Simulation summary

HSE06 predicts that GaTaO4 in Cmmm (+3% strain applied along the [010] axis) has a longest center-to-vertex distance in the O coordination polyhedron of 2.145 Å and a mean strain normal to the load axis of -0.396 %.
r2SCAN predicts that alpha-PbO2 (+0.5% strain applied along the [100] axis) has a longest center-to-vertex distance in the O coordination polyhedron of 2.237 Å and a mean strain normal to the load axis of -0.229 %.
r2SCAN predicts that Cs2OsO2F4 in C2/m (-1.2% uniaxial strain along [001]) has a longest center-to-vertex distance in the O coordination polyhedron of 1.737 Å and a mean strain normal to the load axis of 0.294 %.
r2SCAN gives Sr2GeO4 in Ama2 (biaxial ε∥ = -3%, (010) plane) a longest center-to-vertex distance in the O coordination polyhedron of 1.765 Å and a strain component in the direction normal to (010) of 4.750 %.
r2SCAN predicts that SrHfV2O8 in C2/m (+0.75% uniaxial strain along [001]) has a longest center-to-vertex distance in the O coordination polyhedron of 1.752 Å and a mean strain normal to the load axis of -0.215 %.
r2SCAN gives β-Ga2O3 in C2/m (biaxial ε∥ = -1.5%, (010) plane) a longest center-to-vertex distance in the O coordination polyhedron of 2.076 Å and a strain component in the direction normal to (010) of 0.964 %.
r2SCAN gives PbTiO3 in P21/m (biaxial ε∥ = -1.5%, (100) plane) a longest center-to-vertex distance in the O coordination polyhedron of 2.000 Å and a strain component in the direction normal to (100) of 1.295 %.
r2SCAN predicts that TiGeO4 in Cmmm (at 10 GPa) has a longest center-to-vertex distance in the O coordination polyhedron of 1.953 Å and a volumetric strain of -3.752 %.
HSE06 predicts that PdP2O6 in Pmna (+1.5% uniaxial strain along [100]) has a longest center-to-vertex distance in the O coordination polyhedron of 1.591 Å and a mean strain normal to the load axis of -0.797 %.
r2SCAN predicts that ScVO4 in P2/c (at 12 GPa) has a longest center-to-vertex distance in the O coordination polyhedron of 1.847 Å and a volumetric strain of -6.159 %.
r2SCAN predicts that CaO2 in Immm has a longest center-to-vertex distance in the O coordination polyhedron of 1.502 Å.
r2SCAN predicts that HfZrGe2O8 in Cm (at 20 GPa) has a longest center-to-vertex distance in the O coordination polyhedron of 2.138 Å and a volumetric strain of -8.463 %.
r2SCAN predicts that ZrO2 in Pca21 (biaxial ε∥ = +0.5%, (010) plane) has a longest center-to-vertex distance in the O coordination polyhedron of 2.287 Å and a strain component in the direction normal to (010) of -0.341 %.
r2SCAN predicts that Al2O3 in Cmc21 (biaxial ε∥ = +2%, (001) plane) has a longest center-to-vertex distance in the O coordination polyhedron of 1.818 Å and a strain component in the direction normal to (001) of -1.204 %.
r2SCAN predicts that YInGe2O7 in C2 (biaxial ε∥ = -2%, (001) plane) has a longest center-to-vertex distance in the O coordination polyhedron of 1.757 Å and a strain component in the direction normal to (001) of 2.241 %.
r2SCAN gives Ag2Au2SnPbO4 in C2 (-1% biaxial strain in the (001) plane) a longest center-to-vertex distance in the O coordination polyhedron of 2.327 Å.
r2SCAN predicts that CaSbO2Cl in P21/m (-1% biaxial strain in the (001) plane) has a longest center-to-vertex distance in the O coordination polyhedron of 2.172 Å and a strain component in the direction normal to (001) of 0.738 %.
HSE06 predicts that Bi4Se3O4 in Amm2 (biaxial ε∥ = -3.6%, (010) plane) has a longest center-to-vertex distance in the O coordination polyhedron of 2.383 Å and a strain component in the direction normal to (010) of 2.964 %.
r2SCAN gives Sr2CuO3 in Immm (+2.4% biaxial strain in the (001) plane) a longest center-to-vertex distance in the O coordination polyhedron of 2.012 Å and a strain component in the direction normal to (001) of -1.425 %.
r2SCAN predicts that Pb3O4 in Pbam (biaxial ε∥ = -0.75%, (100) plane) has a longest center-to-vertex distance in the O coordination polyhedron of 2.531 Å and a strain component in the direction normal to (100) of 0.395 %.
r2SCAN gives B-V2O5 in C2/c (biaxial ε∥ = +4.5%, (010) plane) a longest center-to-vertex distance in the O coordination polyhedron of 1.818 Å and a strain component in the direction normal to (010) of -3.099 %.
r2SCAN predicts that CO2 in C2 (biaxial ε∥ = -1%, (001) plane) has a longest center-to-vertex distance in the O coordination polyhedron of 1.408 Å and a strain component in the direction normal to (001) of 0.659 %.
HSE06 predicts that AlBiO3 in C2/m (biaxial ε∥ = +1%, (001) plane) has a longest center-to-vertex distance in the O coordination polyhedron of 2.074 Å and a strain component in the direction normal to (001) of -0.828 %.
HSE06 predicts that LuMoO4Br in P-1 (+0.8% strain applied along the [001] axis) has a longest center-to-vertex distance in the O coordination polyhedron of 1.810 Å and a mean strain normal to the load axis of -0.176 %.